Computed values

compound & symmetry & functional & result \\
\hline
monoclinic Ca2GeP2 & P2_1/c, No. 14 & DFT (r2SCAN) & field gradient Vzz (Ge) 13.5 ×10²¹ V/m²; field gradient's asymmetry (Ge) 0.45; quadrupole coupling size (Ge) 63.7 MHz; highest NQR line (Ge) 10.4 MHz \\
CrVS4 & C2 & r2SCAN+rVV10 & field gradient Vzz (Cr) 2.67 ×10²¹ V/m²; field gradient's asymmetry (Cr) 0.36; quadrupole coupling size (Cr) 9.67 MHz; highest NQR line (Cr) 4.93 MHz; field gradient Vzz (V) -3.45 ×10²¹ V/m²; field gradient's asymmetry (V) 0.67 \\
cubic Ba2SrIrO6 & Fm-3m, No. 225 & DFT (r2SCAN) & field gradient Vzz (Ba) 0.38 ×10²¹ V/m²; field gradient's asymmetry (Ba) 0.01; quadrupole coupling size (Ba) 2.17 MHz; highest NQR line (Ba) 1.08 MHz; field gradient Vzz (Sr) -0.21 ×10²¹ V/m²; field gradient's asymmetry (Sr) 0.02 \\
triclinic Ag5Au4Ga & P-1, No. 2 & DFT (r2SCAN) & field gradient Vzz (Ga) 2.43 ×10²¹ V/m²; field gradient's asymmetry (Ga) 0.52; quadrupole coupling size (Ga) 10.1 MHz; highest NQR line (Ga) 5.25 MHz \\
monoclinic RbNaSnO3 & C2/c, No. 15 & DFT (r2SCAN) & field gradient Vzz (Rb) 8.19 ×10²¹ V/m²; field gradient's asymmetry (Rb) 0.18; quadrupole coupling size (Rb) 26.4 MHz; highest NQR line (Rb) 13.3 MHz; field gradient Vzz (Na) 0.54 ×10²¹ V/m²; field gradient's asymmetry (Na) 0.12 \\
monoclinic Fr2Te5 & C2/m, No. 12 & r2SCAN+rVV10 & field gradient Vzz (Fr) -9.70 ×10²¹ V/m²; field gradient's asymmetry (Fr) 0.14 \\
La5GeSi2 & I4/mcm & DFT (r2SCAN) & field gradient Vzz (Ge) 0.25 ×10²¹ V/m²; field gradient's asymmetry (Ge) 0.00; quadrupole coupling size (Ge) 1.20 MHz; highest NQR line (Ge) 0.200 MHz; field gradient Vzz (Si) 2.88 ×10²¹ V/m²; field gradient's asymmetry (Si) 0.40 \\
tetragonal Ca5Sn3H & I4/mcm, No. 140 & DFT (r2SCAN) & field gradient Vzz (H) 0.05 ×10²¹ V/m²; field gradient's asymmetry (H) 0.00; quadrupole coupling size (H) 0.0036 MHz; highest NQR line (H) 0.0027 MHz \\
rhombohedral PbBi6S10 & R-3m, No. 166 & r2SCAN+rVV10 & field gradient Vzz (Pb) -2.03 ×10²¹ V/m²; field gradient's asymmetry (Pb) 0.00 \\
CaY2Cu6 & P6/mmm & DFT (r2SCAN) & field gradient Vzz (Y) -4.74 ×10²¹ V/m²; field gradient's asymmetry (Y) 0.00; field gradient Vzz (Cu) 5.08 ×10²¹ V/m²; field gradient's asymmetry (Cu) 0.39; quadrupole coupling size (Cu) 27.0 MHz; highest NQR line (Cu) 13.9 MHz \\
monoclinic Na3Cr2US6 & C2/m, No. 12 & DFT (r2SCAN) & field gradient Vzz (Cr) -0.27 ×10²¹ V/m²; field gradient's asymmetry (Cr) 0.02; quadrupole coupling size (Cr) 0.994 MHz; highest NQR line (Cr) 0.497 MHz \\
orthorhombic chromium ditelluride & Cmce, No. 64 & r2SCAN+rVV10 & field gradient Vzz (Cr) -0.42 ×10²¹ V/m²; field gradient's asymmetry (Cr) 0.78; quadrupole coupling size (Cr) 1.51 MHz; highest NQR line (Cr) 0.827 MHz; field gradient Vzz (Te) -5.83 ×10²¹ V/m²; field gradient's asymmetry (Te) 0.01 \\
rhombohedral LiPaCS & R-3m, No. 166 & DFT (r2SCAN) & field gradient Vzz (Li) 0.028 ×10²¹ V/m²; field gradient's asymmetry (Li) 0.00; quadrupole coupling size (Li) 0.027 MHz; highest NQR line (Li) 0.014 MHz; field gradient Vzz (C) 0.00 ×10²¹ V/m²; field gradient Vzz (S) 0.85 ×10²¹ V/m² \\
monoclinic Na2Ni2PtO6 & C2/m, No. 12 & r2SCAN+U & field gradient Vzz (Na) -1.11 ×10²¹ V/m²; field gradient's asymmetry (Na) 0.58; quadrupole coupling size (Na) 2.78 MHz; highest NQR line (Na) 1.47 MHz; field gradient Vzz (Ni) -5.17 ×10²¹ V/m²; field gradient's asymmetry (Ni) 0.28 \\
monoclinic RbFeS2 & C2/c, No. 15 & r2SCAN+rVV10 & field gradient Vzz (S) -4.91 ×10²¹ V/m²; field gradient's asymmetry (S) 0.21; quadrupole coupling size (S) 8.24 MHz; highest NQR line (S) 4.15 MHz \\
cubic MnCr2Se2S2 & F-43m, No. 216 & DFT (r2SCAN) & field gradient Vzz (S) 1.25 ×10²¹ V/m²; field gradient's asymmetry (S) 0.00; quadrupole coupling size (S) 2.10 MHz; highest NQR line (S) 1.05 MHz \\